First-principles data

corundum (aluminum oxide), Ni interstitial defect (Ni_i), neutral point defects, number density 1·10²⁰ cm⁻³
functional: r²SCAN + T-matrix and Boltzmann transport
remark: this method missed its lab check
300 K lattice thermal conductivity k⊥c: 24.9 W/m·K
c-axis lattice thermal conductivity κL at 300 K: 26.3 W/m·K

4H-silicon carbide, Fe incorporated on the C sublattice (FeC), 4H, k-site C, charge +1, 1 unpaired electron, off-centre Fe in a vacancy–interstitial-like arrangement, no electron–phonon scattering from free carriers, averaged over directions
functional: HSE06 (partly with r²SCAN force constants) + T-matrix and Boltzmann transport
remark: the same calculation in r2SCAN missed its lab check on dopants that give free carriers; the defect's scattering is probably a little low; leaves out scattering by the defect's spin or reorientation; may not be converged in the phonon mesh; from a small supercell, whose images affect the defect strongly
κph (T = 300 K, n_def = 1 × 10¹⁷ cm⁻³): 467 W/m·K
300 K lattice thermal conductivity at a defect density of 1E18 cm-3: 435 W/m·K
lattice heat conductivity for 1 × 10¹⁹ defects per cubic centimeter at 300 K: 314 W/m·K
κ_latt(300 K) at a defect concentration of 1×10²⁰ cm⁻³: 155 W/m·K

cubic boron nitride, W interstitial defect (W_i), zero net charge
functional: r²SCAN + T-matrix and Boltzmann transport
remark: this method missed its lab check; rough, as it's largely extrapolated to long waves
lattice thermal conductivity at 300 K for a defect concentration of 1 × 10²¹ cm⁻³: 35.4 W/m·K

wurtzite AlN (P63mc), Zr on Al's site, charge -1, 2 unpaired electrons, no free-carrier scattering, averaged over directions
functional: PBEsol (partly with r²SCAN force constants) + T-matrix and Boltzmann transport
remark: the same calculation in r2SCAN missed its lab check on dopants that give free carriers; the defect's scattering is probably a little low; leaves out scattering by the defect's spin or reorientation; from a small supercell, whose images affect the defect strongly
κph (T = 300 K, n_def = 1 × 10¹⁷ cm⁻³): 311 W/m·K
300 K lattice thermal conductivity at a defect density of 1E18 cm-3: 296 W/m·K
lattice heat conductivity for 1 × 10¹⁹ defects per cubic centimeter at 300 K: 226 W/m·K
κ_latt(300 K) at a defect concentration of 1×10²⁰ cm⁻³: 105 W/m·K
lattice thermal conductivity at 300 K for a defect concentration of 1 × 10²¹ cm⁻³: 32.6 W/m·K

ZnInGaO4 (indium gallium zinc oxide) (R3m, no. 160), B interstitial defect (B_i), ordered structure, charge state +3, phonon-carrier scattering neglected, defect concentration 1×10²⁰ cm⁻³, directionally averaged
functional: HSE06 (partly with r²SCAN force constants) + T-matrix and Boltzmann transport
remark: the same calculation in r2SCAN missed its lab check on dopants that give free carriers; the defect's scattering is probably a little low; the real, disordered material conducts heat much less well
lattice thermal conductivity κL at 300 K for a boundary mean free path of 20 nm: 4.26 W/m·K
lattice thermal conductivity κL at 300 K for a boundary mean free path of 100 nm: 6.26 W/m·K
lattice thermal conductivity κL at 300 K for a boundary mean free path of 1000 nm: 9.39 W/m·K

diamond cubic silicon (Fd-3m, no. 227), Ta interstitial defect (Ta_i), defect conc. 1E20/cm3, q = +2, 3 unpaired e⁻, excl. free-carrier scattering
functional: PBEsol (partly with r²SCAN force constants) + T-matrix and Boltzmann transport
remark: the same calculation in r2SCAN missed its lab check on dopants that give free carriers; leaves out scattering by the defect's spin or reorientation
lattice thermal conductivity κL at 300 K for a boundary mean free path of 20 nm: 9.53 W/m·K
lattice thermal conductivity κL at 300 K for a boundary mean free path of 100 nm: 15.2 W/m·K
lattice thermal conductivity κL at 300 K for a boundary mean free path of 1000 nm: 21.1 W/m·K

wurtzite zinc oxide, Pt incorporated on the Zn sublattice (PtZn), q = 0, 2 unpaired spins, Pt displaced off-site, averaged over directions
functional: HSE06 (partly with r²SCAN force constants) + T-matrix and Boltzmann transport
remark: the same calculation in r2SCAN missed its lab check; leaves out scattering by the defect's spin or reorientation
κph (T = 300 K, n_def = 1 × 10¹⁷ cm⁻³): 54.0 W/m·K
300 K lattice thermal conductivity at a defect density of 1E18 cm-3: 52.6 W/m·K
lattice heat conductivity for 1 × 10¹⁹ defects per cubic centimeter at 300 K: 44.0 W/m·K
κ_latt(300 K) at a defect concentration of 1×10²⁰ cm⁻³: 24.0 W/m·K
lattice thermal conductivity at 300 K for a defect concentration of 1 × 10²¹ cm⁻³: 7.85 W/m·K

zinc-blende indium arsenide (F-43m, no. 216), Mo incorporated on the In sublattice (MoIn), +1 charge state with 2 unpaired e⁻, excluding scattering by free carriers
functional: HSE06 (partly with r²SCAN force constants) + T-matrix and Boltzmann transport
remark: the same calculation in r2SCAN missed its lab check on dopants that give free carriers; the defect's scattering is probably a little low; leaves out scattering by the defect's spin or reorientation
κph (T = 300 K, n_def = 1 × 10¹⁷ cm⁻³): 27.2 W/m·K
300 K lattice thermal conductivity at a defect density of 1E18 cm-3: 27.2 W/m·K
lattice heat conductivity for 1 × 10¹⁹ defects per cubic centimeter at 300 K: 26.2 W/m·K
κ_latt(300 K) at a defect concentration of 1×10²⁰ cm⁻³: 20.7 W/m·K
lattice thermal conductivity at 300 K for a defect concentration of 1 × 10²¹ cm⁻³: 10.8 W/m·K

zinc-blende aluminum arsenide (F-43m, no. 216), Ta incorporated on the Al sublattice (TaAl), charge state +2, free-carrier scattering neglected
functional: HSE06 (partly with r²SCAN force constants) + T-matrix and Boltzmann transport
remark: the same calculation in r2SCAN missed its lab check on dopants that give free carriers; the defect's scattering is probably a little low; from a small supercell, whose images affect the defect strongly
κph (T = 300 K, n_def = 1 × 10¹⁷ cm⁻³): 99.2 W/m·K
300 K lattice thermal conductivity at a defect density of 1E18 cm-3: 92.4 W/m·K
lattice heat conductivity for 1 × 10¹⁹ defects per cubic centimeter at 300 K: 63.5 W/m·K
κ_latt(300 K) at a defect concentration of 1×10²⁰ cm⁻³: 24.9 W/m·K
lattice thermal conductivity at 300 K for a defect concentration of 1 × 10²¹ cm⁻³: 7.87 W/m·K

α-gallium(III) oxide, P incorporated on the O sublattice (PO), 1E20 defects/cm3 of charge +5, P shifted off its lattice site (interstitial-like, adjacent vacancy), no phonon scattering by carriers, direction-averaged
functional: r²SCAN + T-matrix and Boltzmann transport
remark: this method missed its lab check on dopants that give free carriers; the defect's scattering is probably a little low
phonon thermal conductivity at 300 K with defect-induced force-constant changes but no mass difference: 10.2 W/m·K

zinc-blende GeSi (F-43m, no. 216), Co incorporated on the Ge sublattice (CoGe), ordered approximant, 1×10²⁶ neutral defects/m³, unpaired electrons per defect: 1
functional: PBEsol (partly with r²SCAN force constants) + T-matrix and Boltzmann transport
remark: the same calculation in r2SCAN missed its lab check; leaves out scattering by the defect's spin or reorientation; rough, as its electronic state depends on the k-points; the real, disordered material conducts heat much less well
lattice thermal conductivity κL at 300 K for a boundary mean free path of 20 nm: 6.91 W/m·K
lattice thermal conductivity κL at 300 K for a boundary mean free path of 100 nm: 13.0 W/m·K
lattice thermal conductivity κL at 300 K for a boundary mean free path of 1000 nm: 19.9 W/m·K

β-silicon nitride, Se incorporated on the N sublattice (SeN), isotropic average, 1 × 10²⁰ cm⁻³ defects of charge -1 at the N(2c) site on the C3 axis, excluding scattering by free carriers
functional: HSE06 (partly with r²SCAN force constants) + T-matrix and Boltzmann transport
remark: the same calculation in r2SCAN missed its lab check on dopants that give free carriers; may not be converged in the phonon mesh; this method makes the pure crystal's conductivity far too high
κ_lat at 300 K with the defects modeled as pure mass disorder: 110 W/m·K